| Crystal | Theory | Remark | Result |
|---|---|---|---|
| interstitial O in amorphous InGaZnO4 (cooled at 270 K/ps) | HSE06 (relaxed in HSE06) | a learned potential made the glass; not checked against measurements; it may sooner change its charge at most sites; a lower hop is often missed | standard deviation over sites of the lowest single-hop barrier (charge 0, the O-O bond passes to another pair of O) 0.21 eV |
| O-site Cl dopant in amorphous InGaZnO (In/Ga/Zn = 1/4/1) | HISS | a learned potential made the glass; not checked against measurements; a lower hop is often missed; one hop doesn't show how mobile it is | site-to-site standard deviation of the lowest single-hop migration barrier of Cl in charge state +1 0.42 eV |
| substitutional chlorine impurity (Cl_O) in amorphous In$_{2}$O$_{3}$ | r²SCAN | a learned potential made the glass; not checked against measurements; a lower hop is often missed; one hop doesn't show how mobile it is | site-to-site standard deviation of the lowest single-hop migration barrier of Cl in charge state +1 0.34 eV |
| F on O's site in amorphous Ga-Zn oxide (Ga:Zn = 1:1) | r²SCAN | a learned potential made the glass; not checked against measurements; a lower hop is often missed; one hop doesn't show how mobile it is | site-to-site standard deviation of the lowest single-hop migration barrier of F in charge state +1 0.42 eV |